First-principles data

r2SCAN meta-GGA run on CaPdZn (space group Pnma) finished: interband imaginary permittivity ε″ at 0.5 eV = 54, interband imaginary permittivity ε″ at 0.75 eV = 42, interband imaginary permittivity ε″ at 1 eV = 25, interband imaginary permittivity ε″ at 1.25 eV = 20, interband imaginary permittivity ε″ at 1.5 eV = 19, interband imaginary permittivity ε″ at 2 eV = 18
r2SCAN meta-GGA run on ZrTiMoCu (space group F4̄3m) finished: calculated energy gap = 0.00 eV
r2SCAN+rVV10 run on Tl2TiSb2Se6 (space group C2/m) finished: electron effective mass m* = 3.10 m_0
r2SCAN meta-GGA run on PbTi(PO4)2 (space group C2/c) finished: bulk modulus divided by modulus of rigidity = 1.47, P-wave velocity V_P = 5.09 km s⁻¹, transverse sound velocity = 3.04 km s⁻¹, average speed of sound = 3.36 km s⁻¹, T_D = 422 K, minimal lattice thermal conductivity (k_min) = 1.1 W/mK